According to hybrid DFT (HSE06), Zr2Te3SeCl4 (space group Cm) (+4.5% shear strain between [100] and [010]) (remark: doubtful: two programs disagree under PBEsol) has a computed bandgap of 1.74 eV. According to DFT (r2SCAN), WAl (space group P-1) (on the lattice of WPt) has a computed bandgap of 0.00 eV. At the DFT (r2SCAN) level, KZnP (space group P4/nmm) shows a computed bandgap of 0.61 eV. According to hybrid DFT (HSE06), aluminium nitride (AlN) (sheared by +1.12% between the [0001] and [11-20] axes) has a computed bandgap of 5.61 eV. As measured, unstrained AlN (wurtzite, P63mc) has a band gap of 6.2 eV (300 K, direct). According to hybrid DFT (HSE06), HgSr2I4 (space group No. 166) has a computed bandgap of 4.08 eV. According to optB88-vdW, Zn2Ni3CoSc6 (space group No. 107) (biaxial ε∥ = +0.8%, (001) plane) has a computed bandgap of 0.00 eV. At the HSE12s level, β-molybdenum diboride (space group No. 166) (at p = 5 GPa) shows a computed bandgap of 0.00 eV. Measurements on MoB2 (hexagonal, P6/mmm) at ambient pressure find a band gap of 0 eV (metallic, no gap). According to DD-PBE0, Li4Rb2KCsTe4 (space group No. 107) (biaxial ε∥ = +0.75%, (001) plane) has a computed bandgap of 3.68 eV. According to DFT (r2SCAN), ordered BaSe0.25Te0.75 (space group No. 65) has a computed bandgap of 2.01 eV. According to r2SCAN+D3(BJ), ZrSc2CaO6 (space group No. 146) (at p = 5 GPa) has a computed bandgap of 4.99 eV. At the DFT-LDA level, Al2Co3Nb (space group No. 123) (at p = 10 GPa) shows a computed bandgap of 0.00 eV. At the MS-B86bl level, B3PAsSb (space group P3m1) (-2.25% biaxial strain in the (0001) plane) shows a computed bandgap of 0.34 eV. According to HSE03, Cr4Pd (space group Fmmm) (on the lattice of V4Pd) has a computed bandgap of 0.00 eV. According to mBEEF, BaPdAlSi2 (space group I4mm) has a computed bandgap of 0.00 eV. At the AM05 level, Pt2RhGe2 (space group No. 164) shows a computed bandgap of 0.00 eV. At the PBEsol+DMFT level, Ga2Co3Sr (space group No. 191) (constrained to the SrIr3Ga2 lattice) shows a computed bandgap of 0.00 eV. At the HSE03 level, InBiTe2 (space group No. 166) shows a computed bandgap of 0.00 eV. According to DFT (r2SCAN), Zn2CuNiAg2Ti2 (space group No. 115) has a computed bandgap of 0.00 eV. According to hybrid DFT (HSE06), AlB7P8 (space group No. 156) has a computed bandgap of 1.39 eV. According to TASK, MgNa2SiSe4 (space group No. 121) has a computed bandgap of 3.90 eV. At the DD-RSH-CAM level, GaInZnS4 (space group No. 82) shows a computed bandgap of 3.31 eV. According to revPBE0, YK2SbTe4 (space group No. 10) has a computed bandgap of 2.37 eV. According to hybrid DFT (HSE06), GaZn2AuSr (space group No. 107) has a computed bandgap of 0.00 eV. At the rev-vdW-DF2 level, ordered Mg0.5Hg0.5O (space group No. 166) (+2.4% [0001] uniaxial strain, lateral dimensions fixed) shows a computed bandgap of 1.46 eV. According to PBEsol+D3, BSi2As (space group No. 122) has a computed bandgap of 0.00 eV. According to DFT (PBEsol), B1 strontia (at p = 12 GPa) has a computed bandgap of 3.04 eV. Experiment gives SrO (NaCl type, Fm-3m) at ambient pressure a band gap of 6.0 eV (approximate). According to hybrid DFT (HSE06), BaSiP2O8 (space group C2/m) has a computed bandgap of 7.34 eV. According to MS-PBEl, GaRh2V (space group No. 225) has a computed bandgap of 0.00 eV. According to r2SCANh, magnesium boronitride (Mg3BN3) (space group No. 194) has a computed bandgap of 2.51 eV. According to AM05, Al2Co3Ge2 (space group No. 71) (biaxial ε∥ = -1%, (100) plane) has a computed bandgap of 0.00 eV. At the hybrid DFT (HSE06) level, Al5As3Bi2 (space group No. 160) shows a computed bandgap of 0.54 eV. At the HSEsol level, Sn2HgMgAs2P2 (space group No. 5) shows a computed bandgap of 0.92 eV.